{"formula": "MgZnS2", "sg": "Pnma", "xc": "DFT-LDA", "theoretical band-gap energy [eV]": 2.13}
{"formula": "In2AlAs3", "sg": "C2221", "case": "(110) surface, 11.3 Å film", "xc": "rMS-RPBEl", "theoretical band-gap energy [eV]": 0.99}
{"formula": "SrLa2Ag(110) surface", "sg": "P4mm", "case": "10.6 Å slab", "xc": "DFT (PBEsol)", "theoretical band-gap energy [eV]": 0.00}
{"formula": "YLuCl5F", "sg": "I4mm", "xc": "DFT (r2SCAN)", "theoretical band-gap energy [eV]": 4.49}
{"formula": "TaNb7", "sg": "I4/mmm", "case": "(100) surface, 4.6 Å film", "xc": "DFT (PBEsol)", "theoretical band-gap energy [eV]": 0.00}
{"formula": "ScGeO(100) surface", "sg": "P4/nmm", "case": "7.4 Å slab", "xc": "hybrid DFT (HSE06)", "theoretical band-gap energy [eV]": 0.00}
{"formula": "RbAuS2", "sg": "P4/mbm", "case": "(101) surface, 14.5 Å film", "xc": "r2SCAN+SOC", "theoretical band-gap energy [eV]": 1.25}
{"formula": "Sc4Rh2CoPd(10-10) surface", "sg": "R-3m", "case": "6.5 Å slab", "xc": "DFT-LDA", "theoretical band-gap energy [eV]": 0.00}
{"formula": "LaTaSi3(11-20) surface", "sg": "P6_3/mmc", "case": "6.2 Å slab", "xc": "HSEsol+SOC", "theoretical band-gap energy [eV]": 0.00}
{"formula": "SrCoSi", "sg": "P4/nmm", "case": "(100) surface, 7.7 Å film", "xc": "hybrid DFT (HSE06)", "theoretical band-gap energy [eV]": 0.00}
{"formula": "MnCr2O8", "sg": "P-3", "case": "sheet, 1 layer", "xc": "GW (G0W0@r2SCAN)", "theoretical band-gap energy [eV]": 3.61}
{"formula": "LaZnRhGe2", "sg": "I-4m2", "xc": "DFT (PBEsol)", "theoretical band-gap energy [eV]": 0.00}
{"formula": "SrSn2Ge2", "sg": "P-3m1", "case": "(10-11) surface, 10.6 Å film", "xc": "HSE12s+SOC", "theoretical band-gap energy [eV]": 0.00}
{"formula": "RhBr3", "sg": "C2/m", "case": "2D form, 3 monolayers", "xc": "HISS", "theoretical band-gap energy [eV]": 3.41}
{"formula": "SrYCuS3(010) surface", "sg": "P2_1/m", "case": "5.8 Å slab", "xc": "HISS", "theoretical band-gap energy [eV]": 2.48}
{"formula": "Y2SbTe", "sg": "R-3m", "case": "(11-20) surface, 4.3 Å film", "xc": "DFT (PBEsol)", "theoretical band-gap energy [eV]": 0.00}
{"formula": "Ca2YGa6", "case": "thin film exposing the (10-10) face, approximately 13 Å in thickness, {11-20}-oriented in the parent hexagonal frame, scandium in place of the outermost calcium", "xc": "hybrid DFT (HSE06)", "theoretical band-gap energy [eV]": 0.00}
{"formula": "Ti6CoCu", "sg": "I4/mmm", "case": "(100) surface, 8.4 Å film", "xc": "DFT (PBEsol)", "theoretical band-gap energy [eV]": 0.00}
{"formula": "Ta3NbN4O4", "sg": "C2", "xc": "hybrid DFT (HSE06)", "theoretical band-gap energy [eV]": 2.42}
{"formula": "Ru2PtAl3", "case": "thin film exposing the (101) face, approx. thickness: 11 Å, orientation: {310} (parent cubic basis), substitution: Si for outermost Al", "xc": "DFT (r2SCAN)", "theoretical band-gap energy [eV]": 0.00}
{"formula": "LiO3(010) surface", "sg": "Imm2", "case": "5.0 Å slab", "xc": "optB88-vdW", "theoretical band-gap energy [eV]": 0.00}
{"formula": "ScPd2In2(0001) surface", "sg": "P-3m1", "case": "5.5 Å slab", "xc": "hybrid DFT (HSE06)", "theoretical band-gap energy [eV]": 0.00}
{"formula": "YCuP", "case": "(11-20) film, about 8 Å thick (on the ordered crystal's own axes), with Au for the outermost Cu", "xc": "HISS", "theoretical band-gap energy [eV]": 0.00}
{"formula": "K2Rh2Se3S", "sg": "Cm", "xc": "hybrid DFT (HSE06)", "theoretical band-gap energy [eV]": 1.90}
{"formula": "RuAlGa", "sg": "Fdd2", "xc": "SCAN", "remark": "doubtful: the gap is so narrow that the bands may be crossed or inverted", "theoretical band-gap energy [eV]": 0.13}
{"formula": "Rb3Tl2AgO2S", "sg": "P-4m2", "xc": "hybrid DFT (HSE06)", "theoretical band-gap energy [eV]": 1.53}
{"formula": "Y3BiO4Se2", "sg": "Amm2", "xc": "hybrid DFT (HSE06)", "theoretical band-gap energy [eV]": 2.53}
{"formula": "NbIr2Cu", "sg": "I4/mmm", "case": "(100) surface, 7.9 Å film", "xc": "DFT (r2SCAN)", "theoretical band-gap energy [eV]": 0.00}
{"formula": "SrO4Cl2", "sg": "Ccce", "case": "2D form, 1-layer", "xc": "HSE06+D3", "theoretical band-gap energy [eV]": 4.85}
{"formula": "MoRu2Al", "case": "thin film exposing the (110) face, ≈8 Å thick, Ru → Cu substitution at the outermost Ru sites", "xc": "DFT (PBEsol)", "theoretical band-gap energy [eV]": 0.00}
{"formula": "Sr2SbBr", "case": "thin film exposing the (001) face, approx. thickness: 10 Å, orientation: {100} (parent cubic basis), substitution: As for outermost Sb", "xc": "DFT (PBEsol)", "theoretical band-gap energy [eV]": 1.00}
{"formula": "Ca2PtSi", "sg": "P2_1/m", "xc": "AM05", "theoretical band-gap energy [eV]": 0.00}